{"compound": "HfNi₃P₄PdTi₂", "space_group": "Pm", "system": "P = 2 GPa", "method": "GGA-PBEsol", "density of states within about 0.4 eV of the Fermi energy [states/eV per atom]": 0.373}
{"compound": "ReS₄W", "space_group": "P3̄m1", "method": "r2SCAN+rVV10", "density of states within about 0.4 eV of the Fermi energy [states/eV per atom]": 0.478}
{"compound": "Ti3C2Si", "space_group": "P63/mmc", "system": "+2.25% shear strain between [11-20] and [0001]", "method": "vdW-DF-cx", "density of states within about 0.4 eV of the Fermi energy [states/eV per atom]": 0.312}
{"compound": "CoNi₃Si₄V₄", "space_group": "Pmm2", "system": "P = 2 GPa", "method": "HISS", "density of states within about 0.4 eV of the Fermi energy [states/eV per atom]": 0.264}
{"compound": "Al₂C₂Ta", "space_group": "C2/m", "system": "Immm-type ordering", "method": "GGA-PBEsol", "density of states within about 0.4 eV of the Fermi energy [states/eV per atom]": 0.410, "energy relative to the ordered C2/c structure [meV/atom]": 53.98}
{"compound": "Co5AgAl6", "space_group": "Cmmm", "method": "LAK", "density of states within about 0.4 eV of the Fermi energy [states/eV per atom]": 0.350, "spin polarisation near the Fermi level [%]": 10.67, "maximum site-projected spin moment [μB]": 1.054}
{"compound": "Rh21B6Sn2", "space_group": "Fm-3m", "method": "r²SCAN", "density of states within about 0.4 eV of the Fermi energy [states/eV per atom]": 0.868}
{"compound": "Cd₃Mn₂Zr", "space_group": "P4/mmm", "method": "r2SCAN-L", "density of states within about 0.4 eV of the Fermi energy [states/eV per atom]": 0.667, "maximum site-projected spin moment [μB]": 3.809}
{"compound": "Al₄Co₂Ir₃", "space_group": "Pmmm", "system": "moments aligned in the same direction", "method": "r²SCAN", "density of states within about 0.4 eV of the Fermi energy [states/eV per atom]": 0.544, "spin polarisation near the Fermi level [%]": -45.25, "maximum site-projected spin moment [μB]": 2.209}
{"compound": "FeMnNiPt", "space_group": "Pmmm", "system": "P = 4.5 GPa", "method": "DFT-LDA", "density of states within about 0.4 eV of the Fermi energy [states/eV per atom]": 1.099, "maximum site-projected spin moment [μB]": 2.806}
{"compound": "Al₈Ni₃Rh₃Ru₂", "space_group": "P4/mmm", "system": "+0.5% biaxial strain parallel to (001)", "method": "v2-sregTM", "density of states within about 0.4 eV of the Fermi energy [states/eV per atom]": 0.345}
{"compound": "AsIn₃NSb", "space_group": "Cm", "system": "ordering with Cm symmetry, 33% of pairs unlike", "method": "r²SCAN", "density of states within about 0.4 eV of the Fermi energy [states/eV per atom]": 0.160}
{"compound": "Bi₆Ce₂LaSn₃", "space_group": "C2/m", "system": "+2% [010] uniaxial strain", "method": "GGA-PBEsol", "density of states within about 0.4 eV of the Fermi energy [states/eV per atom]": 1.685, "ΔE vs. the undeformed cell [meV/atom]": 1.956, "longitudinal stress in uniaxial tension (+) or compression (−) [GPa]": 1.105}
{"compound": "Y2NiPdAs2", "space_group": "Pmc21", "system": "+0.8% uniaxial strain along [010]", "method": "r²SCAN", "density of states within about 0.4 eV of the Fermi energy [states/eV per atom]": 0.355, "ΔE vs. the undeformed cell [meV/atom]": 0.458, "longitudinal stress in uniaxial tension (+) or compression (−) [GPa]": 1.009}
{"compound": "CuInNi₈Sn₂", "space_group": "P3m1", "method": "HISS", "density of states within about 0.4 eV of the Fermi energy [states/eV per atom]": 0.385}
{"compound": "Ca₃CrN₃", "space_group": "Cmcm", "system": "keeping the Ca₃TiN₃ lattice", "method": "SCAN+rVV10", "density of states within about 0.4 eV of the Fermi energy [states/eV per atom]": 0.185, "spin polarisation near the Fermi level [%]": 56.22, "maximum site-projected spin moment [μB]": 0.884}
{"compound": "AgAu₃Pd₄V₄", "space_group": "C2", "system": "+0.5% biaxial strain parallel to (001)", "method": "GGA-PBEsol", "remark": "doubtful", "density of states within about 0.4 eV of the Fermi energy [states/eV per atom]": 0.805, "maximum site-projected spin moment [μB]": 0.846, "ΔE vs. the undeformed cell [meV/atom]": 0.501, "mean in-plane stress σ_∥ (positive = tensile) [GPa]": 1.182}
{"compound": "AlPu", "space_group": "P4/mmm", "method": "GGA-PBEsol", "remark": "doubtful", "density of states within about 0.4 eV of the Fermi energy [states/eV per atom]": 2.018}
{"compound": "Pd₅Pt₃V₄", "space_group": "C2", "method": "GGA-PBEsol", "density of states within about 0.4 eV of the Fermi energy [states/eV per atom]": 0.784}
{"compound": "Ti3CrCN", "space_group": "Amm2", "system": "spins parallel", "method": "HSE", "density of states within about 0.4 eV of the Fermi energy [states/eV per atom]": 0.308, "spin polarisation near the Fermi level [%]": -15.46, "maximum site-projected spin moment [μB]": 1.737}
{"compound": "Cu₂FePd₈", "space_group": "C2/m", "system": "+2% (001) biaxial strain, out-of-plane dimension fixed", "method": "GGA-PBEsol", "density of states within about 0.4 eV of the Fermi energy [states/eV per atom]": 1.042, "spin polarisation near the Fermi level [%]": -18.43, "maximum site-projected spin moment [μB]": 3.396, "mean in-plane stress σ_∥ (positive = tensile) [GPa]": 7.776}
{"compound": "Bi₂Ge₃S₃Te₃", "space_group": "R3m", "method": "DFT-LDA", "density of states within about 0.4 eV of the Fermi energy [states/eV per atom]": 0.270}
{"compound": "ordered Sc₄Pt₂CuZn₀.₅Cd₀.₅", "space_group": "P2/m", "system": "-1.6% biaxial strain parallel to (001)", "method": "r²SCAN", "density of states within about 0.4 eV of the Fermi energy [states/eV per atom]": 0.576, "ΔE vs. the undeformed cell [meV/atom]": 5.591, "mean in-plane stress σ_∥ (positive = tensile) [GPa]": -3.160}
{"compound": "AuInSr", "space_group": "Pnma", "system": "+1.5% biaxial strain parallel to (001)", "method": "WC", "density of states within about 0.4 eV of the Fermi energy [states/eV per atom]": 0.510}